Sc3MnRh4 [R-3m, No. 166]; r2SCAN + SOC; magnetic polarization J (spin only): 0.42 T
C22H18CdN8O8 [P-1, No. 2]; r2SCAN+rVV10; bulk modulus: 20 GPa
TiIr2 [C2/m, No. 12]; r2SCAN; ε_2 at 3 eV excluding the intraband (Drude) term: 31; ε_2 at 5 eV excluding the intraband (Drude) term: 11
Cs2Hg2I4Br2·H2O [Pc, No. 7]; r2SCAN+rVV10; number of electrons in occupied 1s states per H atom: 0.4; occupied H 1s band centre relative to the VBM: -7.33 eV; number of electrons in occupied 5p states per I atom: 5.5; occupied I 5p band centre relative to the VBM: -1.07 eV; number of electrons in occupied 4p states per Br atom: 5.7; occupied Br 4p band centre relative to the VBM: -1.38 eV
KAtBr2 [R-3m]; r2SCAN shifted to the HSE06 gap + SOC; computed absorption onset energy minus bandgap: 0.64 eV; direct optical absorption onset E_onset at 10 μm⁻¹: 4.18 eV; direct absorption coefficient at 589 nm: 0.00 per μm; ideal solar cell efficiency for a 0.5 μm thick absorber with direct absorption only: 7.6 %
Cs4K3BaCl8 [R-3m, No. 166]; r2SCAN+rVV10; free-carrier plasma energy without interband screening: 1.78 eV; lowest bulk plasmon energy: 1.12 eV; width of the transparent region above the plasmon frequency: 5.22 eV; solar absorptance α_s (opaque): 84 %; visible light transmission (VLT) through a 10 nm film: 98 %; width of the hyperbolic region: 0.00 eV
C15 NbCr2 [Fd-3m, No. 227]; r2SCAN; elastic constant C11: 311 GPa; elastic constant C12: 210 GPa; elastic constant C44: 73.9 GPa
Pd2Se3 [R-3c, No. 167]; r2SCAN; computed bandgap energy: 0.00 eV